Simulation summary

Calculations on the (V(O)–C(O)) defect complex in monoclinic HfO2 (charge -1, spin 1/2, on the O site with 4 Hf at a mean 2.20 Å and the O site with 3 Hf at a mean 2.08 Å, about C1 symmetry, nucleus: Hf with 6 O at 2.03 to 2.24 Å, with the most spin) with r2SCAN on HSE06 geometries (remark: hardly checked against measurements for such a metal; the orbital term is left out, and may be large; the isotropic part lacks core polarization) yield a ¹⁷⁷Hf isotropic hyperfine parameter a_iso of 226 MHz and an axial part (A∥ − A_iso)/2 of the ¹⁷⁷Hf hyperfine tensor of 13.6 MHz.